When tetragonal ordered Mg$_{0.5}$Zn$_{0.5}$GeAs$_{2}$ in I-4 is calculated with HSE06, the computed smallest direct band-gap energy E$_{g}$,dir is 1.22 eV.
Experimentally, Mg3Al3N5 (hexagonal) has a density of 3.05 g/cm³. When rhombohedral Mg$_{3}$Al$_{3}$N$_{5}$ in R-3m is calculated with HSE06, the computed smallest direct band-gap energy E$_{g}$,dir is 2.57 eV, the volumetric mass density is 3.01 g cm⁻³ and the energy above the lowest-energy combination of other phases is 106 meV per atom.
When titanite-type CaSi$_{2}$O$_{5}$ in C2/c is calculated with HSE06, the computed smallest direct band-gap energy E$_{g}$,dir is 7.19 eV.
When monoclinic SrCoO$_{2}$F in P2$_{1}$/m (no spin) is calculated with r2SCAN+U, the computed smallest direct band-gap energy E$_{g}$,dir is 0.93 eV.
We ran HSE06 on monoclinic Mg$_{4}$(BH$_{4}$)(BO$_{3}$)$_{2}$F in P2 and found that its computed smallest direct band-gap energy E$_{g}$,dir is 6.69 eV.
We ran r2SCAN+U on monoclinic MnInBO$_{5}$ in C2/c and found that its computed smallest direct band-gap energy E$_{g}$,dir is 2.39 eV.
When monoclinic La$_{2}$YCuO$_{5}$ in P2$_{1}$/m is calculated with r2SCAN, the computed smallest direct band-gap energy E$_{g}$,dir is 3.19 eV.
We ran r2SCANh on monoclinic Na$_{3}$CrF$_{5}$ in Cm and found that its computed smallest direct band-gap energy E$_{g}$,dir is 3.09 eV and its volumetric mass density is 3.05 g cm⁻³.